Calculated properties

| Crystal | Space group | Theory | Permittivity at 633 nm (ε1) | Permittivity at 633 nm (ε2) |
|---|---|---|---|---|
| Hf3VIr12 | P4/mmm | DFT-r2SCAN | 8.9 | 35 |
| Ca3PdCu8 | R3m | DFT-r2SCAN | -6.5 | 10 |
| tetragonal Ba2CaPt2 | P4/mbm, No. 127 | DFT-r2SCAN | 5.0 | 9.0 |
| hexagonal Ca2IrIn3 | P6_3/mmc, No. 194 | DFT-r2SCAN | 0.81 | 23 |
| rhombohedral Ru2Rh4Pd | R-3m, No. 166 | DFT-r2SCAN | -34 | 35 |
| orthorhombic Ba6Ag5Ge | Immm, No. 71 | DFT-r2SCAN | 1.1 | 7.1 |
| WRh2Ir | Cmcm | DFT-r2SCAN | 20 | 41 |
| monoclinic Ba2RhIrGa6 | C2/m, No. 12 | DFT-r2SCAN | 9.7 | 25 |
| NiAs-type PtBi | P63/mmc | DFT-r2SCAN | -16 | 23 |
| La2HfRh3As4 | P-4m2 | DFT-r2SCAN | 5.5 | 16 |
| monoclinic Y2Cu2Ga3 | C2/m, No. 12 | DFT-r2SCAN | -3.7 | 19 |
| tetragonal BaPd4SnP2 | P4/mmm, No. 123 | DFT-r2SCAN | -5.4 | 12 |
| Sc6Pd5Al | Cmmm | DFT-r2SCAN | -4.0 | 8.2 |
| tetragonal La2IrPd3Sb4 | P-4m2, No. 115 | DFT-r2SCAN | 1.3 | 16 |
| orthorhombic ZrNb2Si | Cmcm, No. 63 | DFT-r2SCAN | 2.2 | 24 |
| U2ReSi3 | P63/mmc | DFT-r2SCAN | 3.4 | 25 |